Calculated properties

a bilayer of MoSSe (Se-Mo-S from the bottom) on MoSSe (S-Mo-Se from the bottom) midway between AbA BcB and AbA CaC stacking, under a vertical pressure of 4 GPa, sites lettered from the bottom, anions in capitals; r2SCAN+rVV10 (remark: not checked against measurements); energy (enthalpy) relative to AbA BcB stacking 35.11 meV per unit cell; interlayer spacing between the facing atomic planes 3.040 Å